Computed values

compound; symmetry; system; method; remark; result; observed
CrIr3; Pm-3m; Co_Ir, on 1 of 24 sublattice sites; DFT-PBEsol; -; "near-Fermi-level density of states (DOS, window half-width ≈ 0.4 eV) 0.786 states/eV per atom; spin polarization near the Fermi level 36.58 %; total magnetic moment per cell 9.399 μB; largest atomic spin magnetic moment 1.659 μB"; -
ordered CaCuP0.5As0.5(11-20) slab; P-6m2; thickness t = 6.1 Å; DFT-HSE06; -; calculated bandgap energy 1.1 eV; -
GeSi2Sn3; P3m1; P_Sn (site 5 of 6), on 1 of 18 sublattice sites; DFT-r2SCAN; -; "unit-cell parameter a 4.262 Å; lattice parameter c 20.89 Å; mean dopant–neighbour distance over the 4 closest atoms 2.491 Å; change in cell volume per atom -1.155 %"; -
CaGeSr; F-43m; Lu_Ca, on 1 of 8 sublattice sites; optB88-vdW; doubtful: the moment doesn't fit the electron count, so bands are partly filled on this k-mesh; "total magnetic moment per cell 0.689 μB; largest atomic spin magnetic moment 0.108 μB"; -
YNi4Cu8; C2/m; neutral Ni-on-Cu antisite (14-fold site), 26-atom cell, from the pure elements; r2SCAN+rVV10; -; defect formation energy 0.0 eV; -
NbSe (niobium monoselenide); P-6m2; -; DFT-HSE06; -; volume 17 Å³/atom; -
Co3Si2; P-3m1; Al_Si, on 1 of 12 sublattice sites; mBEEF; doubtful: it includes the strain energy of another functional's geometry; ΔE_sub 0.7 eV; -
In2Al5Sb7; I-4m2; neutral Cu interstitial, 28-atom cell; DFT-r2SCAN; -; largest host-atom relaxation distance 0.327 Å; -
SrYO; C2/m; (001) surface, 7.8 Å film; DFT-r2SCAN; -; near-Fermi-level density of states (DOS, window half-width ≈ 0.2 eV) 0.743 states/eV per atom; -
AlCoNiTa; F-43m; Zr_Ta, on 1 of 8 sublattice sites; DFT-HSE06; -; "near-Fermi-level density of states (DOS, window half-width ≈ 0.4 eV) 0.341 states/eV per atom; spin polarization near the Fermi level -20.26 %; total magnetic moment per cell 17.07 μB; largest atomic spin magnetic moment 1.728 μB"; -
Zr4CrZn3; P4/mmm; (110) surface, 6.9 Å film; PBEsol+DMFT; -; "largest local d moment surviving at long times in the paramagnet 1.749 μB; instantaneous d-shell moment (maximum over sites) 2.637 μB; quasiparticle mass enhancement 1/Z 1.472"; -
Al2Au2Dy; P4/nmm; -; DFT-r2SCAN; -; calculated bandgap energy 0.0 eV; -
Lu2GeSiO7; Cm; neutral H interstitial, 33-atom cell; DFT-HSE06; -; "calculated maximum gap around the Fermi energy 3.834 eV; calculated occupied-unoccupied gap 1.434 eV; total magnetic moment per cell 1 μB; largest atomic spin magnetic moment 0.176 μB"; -
ordered BiSbS1.5Se1.5; -; Si_Sb (6-fold site) in a sheet, on 1 of 12 sublattice sites; DFT-PBEsol; doubtful; total magnetic moment per cell 0.998 μB; -
Ag5Cu3; I4mm; -; DFT-PBEsol; -; bulk modulus 133 GPa; -
ZnTe (zinc telluride); Pmmn; -; PBEsol+D3(BJ); doubtful: it includes the strain energy of another functional's geometry; formation energy per atom -0.2 eV/atom; ZnTe (F-43m): formation enthalpy = -117.57 kJ/mol, or -0.60927 eV/atom
La5Se4S; I4/mmm; (110) surface, 9.0 Å film; DFT-PBEsol; -; work function 2.4 eV; -
ordered Mg0.6Zn0.4(100) slab; Immm; thickness t = 4.4 Å; HSE03; doubtful; near-Fermi-level density of states (DOS, window half-width ≈ 0.2 eV) 0.345 states/eV per atom; -
Sc3Te4; C2/m; -; PET-MAD-S 1.6 (machine-learned potential); -; "G_Hill 27.45 GPa; isotropic Young's modulus in the Voigt–Reuss–Hill (VRH) scheme 69.19 GPa; Hill-averaged Poisson ratio 0.260; longitudinal sound speed in the polycrystalline material 4.011 km s⁻¹; vt (polycrystal) 2.283 km s⁻¹; elastic Debye temperature θD 245.7 K"; -
Ni2Sn3; -; (0001) thin film, ca. 11 Å thick, outermost nickel exchanged for palladium; DFT-PBEsol; -; calculated bandgap energy 0.0 eV; -
AlCo2Si2; P-3m1; Sb_Al, on 1 of 6 sublattice sites; DFT-r2SCAN; -; ΔE_sub 2.6 eV; -
HoOF (holmium oxyfluoride); R-3m; -; MS1; -; net magnetic moment μ 1.3 μ_B/atom; -
IrTa8; I4/mmm; v_Ta^× (8-fold site), 27-site supercell, μ_Ta at the Ta-rich limit; DFT-HSE06; doubtful: it includes the strain energy of another functional's geometry; defect formation energy 3.1 eV; -
Cd8O4SSeTe2; Pm; -; DFT-r2SCAN; -; "average distance from S to its 4 nearest neighbors 2.538 Å; average distance from O to its 4 nearest neighbors 2.265 Å"; -
Ba3SiO5 (tribarium silicate); P-43m; -; SOGGA11-X; -; "calculated maximum gap around the Fermi energy 6.079 eV; calculated occupied-unoccupied gap 6.079 eV"; -
α-lithium oxide; -; P_Li, on 1 of 32 sublattice sites; MS-B86bl; doubtful: it includes the strain energy of another functional's geometry; ΔE_sub 4.7 eV; -
Ta2TiC3; Pmmm; N substituting for C (site 2 of 4), 16.7% N; DFT-PBEsol; -; near-Fermi-level density of states (DOS, window half-width ≈ 0.4 eV) 0.329 states/eV per atom; -
titanite-type CaGe2O5; C2/c; As_Ge (6-fold site), dopant: As, 25%; DFT-r2SCAN; -; "calculated maximum gap around the Fermi energy 2.062 eV; calculated occupied-unoccupied gap 0.000 eV"; -
S3SnSr2(001) slab; C2/c; thickness t = 4.0 Å; DFT-r2SCAN; -; valence band maximum below the vacuum level 3.9 eV; -
CGeSi2; Pmm2; v_Ge^× (site 3 of 3), 48-atom supercell; OFR2; -; near-Fermi-level density of states (DOS, window half-width ≈ 0.4 eV) 0.126 states/eV per atom; -
CeCu2LiP2(11-20) slab; P-3m1; thickness t = 4.0 Å; DFT-r2SCAN; -; largest atomic spin magnetic moment 0.947 μB; -
AlB8Nb2Ta; P6/mmm; C_B (site 2 of 2), on 1 of 32 sublattice sites; DFT-r2SCAN; -; "unit-cell parameter a 3.036 Å; lattice parameter c 13.60 Å; mean dopant–neighbour distance over the 3 closest atoms 1.706 Å; change in cell volume per atom -0.146 %"; -